DFT results

When rhombohedral Sc5Ti2B8C2H2 (space group R-3m) is calculated with r²SCAN, the Wulff-shape surface energy Σγ_hkl A_hkl/ΣA_hkl is 1.04 J m⁻², the fraction of the Wulff shape covered by the predominant {hkl} family is 70 %, the particle flatness (Wulff model) is 4.78, the equilibrium crystal shape (ECS) elongation is 1, the sphericity of the equilibrium crystal shape is 0.62 and the formation energy at a particle size of 5 nm is -0.754 eV per atom. We ran r²SCAN on monoclinic Sc2Hf4GeSe12 (space group C2/m) (face: (1 3 2)) and found that its Wulff-shape surface energy Σγ_hkl A_hkl/ΣA_hkl is 0.15 J m⁻², its fraction of the Wulff shape covered by the predominant {hkl} family is 80 %, its particle flatness (Wulff model) is 6.83, its equilibrium crystal shape (ECS) elongation is 1.3, its sphericity of the equilibrium crystal shape is 0.49 and its formation energy at a particle size of 5 nm is -1.430 eV per atom. When TlCa3InTe4 (space group P-3m1) is calculated with r²SCAN, the Wulff-shape surface energy Σγ_hkl A_hkl/ΣA_hkl is 0.16 J m⁻², the fraction of the Wulff shape covered by the predominant {hkl} family is 62 %, the particle flatness (Wulff model) is 3.92, the equilibrium crystal shape (ECS) elongation is 1 and the formation energy at a particle size of 5 nm is -1.310 eV per atom. We ran r²SCAN on rhombohedral Zr4TiC5 (space group R-3m) and found that its Wulff-shape surface energy Σγ_hkl A_hkl/ΣA_hkl is 1.67 J m⁻², its fraction of the Wulff shape covered by the predominant {hkl} family is 100 %, its particle flatness (Wulff model) is 1, its equilibrium crystal shape (ECS) elongation is 1, its sphericity of the equilibrium crystal shape is 0.81 and its formation energy at a particle size of 5 nm is -0.765 eV per atom.